r2SCAN run on lithium lutetium bismuth telluride Li2LuBiTe4 in P2/m, no. 10 (remark: without LO-TO splitting) finished: highest zone-center phonon = 198 cm⁻¹